Computed values

Crystal	Case	Theory	Remark	Result
P42/nmc-phase Hf<sub>0.5</sub>Zr<sub>0.5</sub>O<sub>2</sub> whose cation sites are 6.25% Y and whose O sites are 1.56% vacant, the vacancies compensating the dopant	in-plane lattice fixed to the polar phase's (001) plane at +2% biaxial strain, most stable orientation of this phase, one Hf<sub>15</sub>Zr<sub>15</sub>Y<sub>2</sub>O<sub>63</sub> special quasirandom structure	r2SCAN+rVV10	the tetragonal cell is distorted, and is tetragonal only on average	average Bader charge per Y atom 2.25 e; average Bader charge per Hf atom 2.71 e; average Bader charge per Zr atom 2.68 e; average Bader charge per O atom -1.35 e
P21/c monoclinic phase of ZrO<sub>2</sub> with Y dopants at 6.25% of cation sites and charge-neutralizing O vacancies at 1.56% of sites	in-plane lattice fixed to the polar phase's (001) plane at +2% biaxial strain, most stable orientation of this phase, one Zr<sub>30</sub>Y<sub>2</sub>O<sub>63</sub> special quasirandom structure	r2SCAN+rVV10	-	average Bader charge per Y atom 2.25 e; average Bader charge per Zr atom 2.68 e; average Bader charge per O atom -1.35 e
P42/nmc-phase HfO<sub>2</sub> whose cation sites are 6.25% Y and whose O sites are 1.56% vacant, the vacancies compensating the dopant	in-plane lattice fixed to the polar phase's (001) plane at +2% biaxial strain, most stable orientation of this phase, one Hf<sub>30</sub>Y<sub>2</sub>O<sub>63</sub> special quasirandom structure	r2SCAN+rVV10	the tetragonal cell is distorted, and is tetragonal only on average	average Bader charge per Y atom 2.27 e; average Bader charge per Hf atom 2.73 e; average Bader charge per O atom -1.37 e